| compound | symmetry | theory | result |
|---|---|---|---|
| GaTi<sub>4</sub>N<sub>3</sub> | P6<sub>3</sub>/mmc, no. 194 | r2SCAN | free-carrier plasma frequency 1.7 eV; root-mean-square Fermi velocity 0.29 ×10⁶ m/s; D(E<sub>F</sub>) including both spins 0.14 per eV per atom; λ<sub>ep</sub> 0.13; transport EPC parameter 0.14; phonon energy at which the cumulative transport electron-phonon coupling reaches half its total 33 meV |
| CaYS<sub>2</sub> | R-3m, no. 166 | r2SCAN | plasma energy ħω_p along a 5.0 eV; plasma energy along the c axis 3.9 eV |
| LaPdSb<sub>2</sub> | P4/nmm, no. 129 | r2SCAN | free-carrier plasma frequency 3.7 eV; root-mean-square Fermi velocity 0.43 ×10⁶ m/s; D(E<sub>F</sub>) including both spins 0.74 per eV per atom; λ<sub>ep</sub> 1.58; transport EPC parameter 1.35; phonon energy at which the cumulative transport electron-phonon coupling reaches half its total 5.4 meV |
| BaAuGe<sub>3</sub> | I4mm, no. 107 | r2SCAN | free-carrier plasma frequency 4.9 eV; root-mean-square Fermi velocity 0.94 ×10⁶ m/s; D(E<sub>F</sub>) including both spins 0.24 per eV per atom; λ<sub>ep</sub> 0.40; transport EPC parameter 0.43; phonon energy at which the cumulative transport electron-phonon coupling reaches half its total 14 meV |
| Y2Rh3Ga | R-3m | r2SCAN | plasma energy ħω_p along a 3.4 eV; plasma energy along the c axis 4.9 eV |
| ScZrN | P-6m2, no. 187 | r2SCAN | free-carrier plasma frequency 2.2 eV; root-mean-square Fermi velocity 0.31 ×10⁶ m/s; D(E<sub>F</sub>) including both spins 0.30 per eV per atom; λ<sub>ep</sub> 0.32; transport EPC parameter 0.28; phonon energy at which the cumulative transport electron-phonon coupling reaches half its total 13 meV |
| YNiAl | P-62m, no. 189 | r2SCAN | free-carrier plasma frequency 4.1 eV; root-mean-square Fermi velocity 0.39 ×10⁶ m/s; D(E<sub>F</sub>) including both spins 0.78 per eV per atom; λ<sub>ep</sub> 0.55; transport EPC parameter 0.58; phonon energy at which the cumulative transport electron-phonon coupling reaches half its total 16 meV |
| CaPd<sub>2</sub>Al<sub>3</sub> | P6/mmm, no. 191 | r2SCAN | free-carrier plasma frequency 4.3 eV; root-mean-square Fermi velocity 0.57 ×10⁶ m/s; D(E<sub>F</sub>) including both spins 0.38 per eV per atom; λ<sub>ep</sub> 0.35; transport EPC parameter 0.35; phonon energy at which the cumulative transport electron-phonon coupling reaches half its total 18 meV |
| MgNb<sub>3</sub>Ru<sub>4</sub> | I4/mmm, no. 139 | r2SCAN | plasma energy ħω_p along a 3.8 eV; plasma energy along the c axis 2.4 eV |
| RuB | P-6m2 | r2SCAN | free-carrier plasma frequency 6.0 eV; root-mean-square Fermi velocity 0.74 ×10⁶ m/s; electron–phonon coupling-weighted log-average phonon energy ħω_log 35 meV; λ-weighted rms phonon frequency √⟨ω²⟩ 43 meV; λ⟨ω²⟩ 450 meV²; energy below which phonons contribute 50% of the EPC constant λ 32 meV |
| YNi<sub>3</sub>Al<sub>9</sub> | R32, no. 155 | r2SCAN | free-carrier plasma frequency 3.4 eV; root-mean-square Fermi velocity 0.65 ×10⁶ m/s; D(E<sub>F</sub>) including both spins 0.16 per eV per atom; λ<sub>ep</sub> 0.13; transport EPC parameter 0.13; phonon energy at which the cumulative transport electron-phonon coupling reaches half its total 27 meV |
| WSi | P4/nmm, no. 129 | r2SCAN | free-carrier plasma frequency 3.4 eV; root-mean-square Fermi velocity 0.60 ×10⁶ m/s; electron–phonon coupling-weighted log-average phonon energy ħω_log 22 meV; λ-weighted rms phonon frequency √⟨ω²⟩ 27 meV; λ⟨ω²⟩ 120 meV²; energy below which phonons contribute 50% of the EPC constant λ 21 meV |
| La3In4Ge | I4/mcm | r2SCAN | free-carrier plasma frequency 2.2 eV; root-mean-square Fermi velocity 0.27 ×10⁶ m/s; D(E<sub>F</sub>) including both spins 0.73 per eV per atom; λ<sub>ep</sub> 0.72; transport EPC parameter 0.67; phonon energy at which the cumulative transport electron-phonon coupling reaches half its total 9.2 meV |
| ZrPtGa | P-62c, no. 190 | PBEsol + spin-orbit coupling | free-carrier plasma frequency 1.6 eV; root-mean-square Fermi velocity 0.22 ×10⁶ m/s; electron–phonon coupling-weighted log-average phonon energy ħω_log 13 meV; λ-weighted rms phonon frequency √⟨ω²⟩ 15 meV; λ⟨ω²⟩ 81 meV²; energy below which phonons contribute 50% of the EPC constant λ 13 meV |
| Ca<sub>2</sub>Pt<sub>2</sub>Cd | Immm, no. 71 | r2SCAN | free-carrier plasma frequency 5.1 eV; root-mean-square Fermi velocity 0.74 ×10⁶ m/s; electron–phonon coupling-weighted log-average phonon energy ħω_log 11 meV; λ-weighted rms phonon frequency √⟨ω²⟩ 14 meV; λ⟨ω²⟩ 46 meV²; energy below which phonons contribute 50% of the EPC constant λ 10 meV |
| MgPdPt<sub>4</sub>Sb | P4/mmm, no. 123 | r2SCAN | free-carrier plasma frequency 4.8 eV; root-mean-square Fermi velocity 0.69 ×10⁶ m/s; electron–phonon coupling-weighted log-average phonon energy ħω_log 11 meV; λ-weighted rms phonon frequency √⟨ω²⟩ 14 meV; λ⟨ω²⟩ 37 meV²; energy below which phonons contribute 50% of the EPC constant λ 11 meV |
| Pt2Te3 | R-3m | r2SCAN | plasma energy ħω_p along a 3.7 eV; plasma energy along the c axis 2.0 eV |
| CaCu5-type YCu5 | P6/mmm | r2SCAN | plasma energy ħω_p along a 4.9 eV; plasma energy along the c axis 7.9 eV |
| YTaB<sub>4</sub> | P6/mmm, no. 191 | PBEsol + spin-orbit coupling | free-carrier plasma frequency 4.4 eV; root-mean-square Fermi velocity 0.72 ×10⁶ m/s; D(E<sub>F</sub>) including both spins 0.14 per eV per atom; λ<sub>ep</sub> 0.19; transport EPC parameter 0.20; phonon energy at which the cumulative transport electron-phonon coupling reaches half its total 53 meV |
| Mg<sub>3</sub>Ir | P6<sub>3</sub>cm, no. 185 | PBEsol + spin-orbit coupling | free-carrier plasma frequency 4.1 eV; root-mean-square Fermi velocity 0.56 ×10⁶ m/s; electron–phonon coupling-weighted log-average phonon energy ħω_log 13 meV; λ-weighted rms phonon frequency √⟨ω²⟩ 20 meV; λ⟨ω²⟩ 90 meV²; energy below which phonons contribute 50% of the EPC constant λ 11 meV |
| LuAgSi | P-62m, no. 189 | r2SCAN | free-carrier plasma frequency 1.5 eV; root-mean-square Fermi velocity 0.36 ×10⁶ m/s; D(E<sub>F</sub>) including both spins 0.13 per eV per atom; λ<sub>ep</sub> 0.13; transport EPC parameter 0.14; phonon energy at which the cumulative transport electron-phonon coupling reaches half its total 13 meV |
| Rh<sub>2</sub>Si | Pnma, no. 62 | r2SCAN | free-carrier plasma frequency 3.1 eV; root-mean-square Fermi velocity 0.25 ×10⁶ m/s; D(E<sub>F</sub>) including both spins 0.78 per eV per atom; λ<sub>ep</sub> 0.49; transport EPC parameter 0.49; phonon energy at which the cumulative transport electron-phonon coupling reaches half its total 17 meV |
| BaNiGe | Pnma, no. 62 | r2SCAN | free-carrier plasma frequency 1.9 eV; root-mean-square Fermi velocity 0.21 ×10⁶ m/s; electron–phonon coupling-weighted log-average phonon energy ħω_log 11 meV; λ-weighted rms phonon frequency √⟨ω²⟩ 14 meV; λ⟨ω²⟩ 100 meV²; energy below which phonons contribute 50% of the EPC constant λ 11 meV |
| CoNi<sub>3</sub>Si<sub>8</sub> | Pm-3m, no. 221 | r2SCAN | free-carrier plasma frequency 4.8 eV; root-mean-square Fermi velocity 0.91 ×10⁶ m/s; electron–phonon coupling-weighted log-average phonon energy ħω_log 25 meV; λ-weighted rms phonon frequency √⟨ω²⟩ 33 meV; λ⟨ω²⟩ 180 meV²; energy below which phonons contribute 50% of the EPC constant λ 29 meV |
| CaGe<sub>3</sub> | I4/mmm, no. 139 | r2SCAN | free-carrier plasma frequency 4.8 eV; root-mean-square Fermi velocity 0.72 ×10⁶ m/s; electron–phonon coupling-weighted log-average phonon energy ħω_log 11 meV; λ-weighted rms phonon frequency √⟨ω²⟩ 13 meV; λ⟨ω²⟩ 170 meV²; energy below which phonons contribute 50% of the EPC constant λ 10 meV |
| inverse Heusler Fe<sub>2</sub>NiSi | - | PBEsol | plasma frequency of the majority-spin carriers 5.1 eV; N(E<sub>F</sub>) for majority spin 0.24 per eV per atom; electron-phonon coupling strength in the majority-spin channel 0.26; transport EPC parameter in the majority spin channel 0.28; Drude plasma energy ħω_p in the minority-spin channel 2.5 eV; minority-spin density of states at the Fermi level 0.89 per eV per atom |
| HfPdAs | P-62m | PBEsol + spin-orbit coupling | free-carrier plasma frequency 2.7 eV; root-mean-square Fermi velocity 0.32 ×10⁶ m/s; D(E<sub>F</sub>) including both spins 0.46 per eV per atom; λ<sub>ep</sub> 0.56; transport EPC parameter 0.57; phonon energy at which the cumulative transport electron-phonon coupling reaches half its total 11 meV |
| MgZrBi | P4/nmm, no. 129 | PBEsol + spin-orbit coupling | free-carrier plasma frequency 2.8 eV; root-mean-square Fermi velocity 0.54 ×10⁶ m/s; D(E<sub>F</sub>) including both spins 0.24 per eV per atom; λ<sub>ep</sub> 0.10; transport EPC parameter 0.11; phonon energy at which the cumulative transport electron-phonon coupling reaches half its total 19 meV |
| Ti<sub>3</sub>SnC<sub>2</sub> MAX phase | - | r2SCAN | plasma energy ħω_p along a 4.2 eV; plasma energy along the c axis 3.5 eV |
| ordered Ta<sub>0.5</sub>Nb<sub>0.5</sub>C | P4/mmm, no. 123 | PBEsol + spin-orbit coupling | free-carrier plasma frequency 7.8 eV; root-mean-square Fermi velocity 0.87 ×10⁶ m/s; electron–phonon coupling-weighted log-average phonon energy ħω_log 26 meV; λ-weighted rms phonon frequency √⟨ω²⟩ 40 meV; λ⟨ω²⟩ 1300 meV²; energy below which phonons contribute 50% of the EPC constant λ 21 meV |
| DyCuAl | P-62m | r2SCAN | free-carrier plasma frequency 3.8 eV; root-mean-square Fermi velocity 0.42 ×10⁶ m/s; D(E<sub>F</sub>) including both spins 0.61 per eV per atom; λ<sub>ep</sub> 0.44; transport EPC parameter 0.47; phonon energy at which the cumulative transport electron-phonon coupling reaches half its total 12 meV |
| PrPtSn | Pnma, no. 62 | r2SCAN | plasma energy ħω_p along a 2.8 eV; ω<sub>p</sub> (E ∥ b) 4.3 eV; plasma energy along the c axis 3.0 eV |